Computed values

Task: estimate the DFT-r2SCAN result for IrPtZn5 (P4/mmm).
Answer: states at the Fermi level per eV per atom of its element (Ir 5d) 0.40, states at the Fermi level per eV per atom of its element (Pt 5d) 0.16 and states at the Fermi level per eV per atom of its element (Zn 3d) 0.010